Simulation summary

PET-OMat-S (machine-learned potential) gives ordered In0.5Al0.5N (space group #8) (54% unlike-species pairs, Cm ordering) a relative energy vs. P3m1 ordering of -33.33 meV atom⁻¹.
LDA (VWN) predicts that W2SSe3 (space group P-6m2) (remark: doubtful: it includes the strain energy of another functional's geometry) has a relative energy vs. P3m1 ordering of 0.926 meV atom⁻¹.
PBE+D3(BJ) gives ordered InSe0.25S0.75 (space group #164) (17% unlike-species pairs, P-3m1 ordering) a relative energy vs. P3m1 ordering of 0.060 meV atom⁻¹.
LDA gives TiNbCrN3 (space group P-3m1) (P-3m1 order with 33% unlike pairs) (remark: doubtful: it includes the strain energy of another functional's geometry) a relative energy vs. P3m1 ordering of -1.915 meV atom⁻¹.
GFN1-xTB (tight binding) gives ordered MoS1.5Se0.5 (space group #164) (20% unlike-species pairs, P-3m1 ordering) (remark: doubtful: it relaxed to a cell whose proportions differ from the given one's by over 8%) a relative energy vs. P3m1 ordering of 1.611 meV atom⁻¹.
LAK gives HfNb2Mo3N6 (space group #187) (33% unlike-species pairs, P-6m2 ordering) (remark: doubtful: it includes the strain energy of another functional's geometry) a relative energy vs. P3m1 ordering of 3.466 meV atom⁻¹.
LDA predicts that ordered TiS0.5Se1.5 (space group #164) (25% unlike-species pairs, P-3m1 ordering) (remark: doubtful: it includes the strain energy of another functional's geometry) has a relative energy vs. P3m1 ordering of 0.271 meV atom⁻¹.
PET-OMat-S (machine-learned potential) predicts that PtSSe (space group #8) (Cm-ordered) (remark: doubtful: it includes the strain energy of another functional's geometry) has a relative energy vs. P3m1 ordering of -6.399 meV atom⁻¹.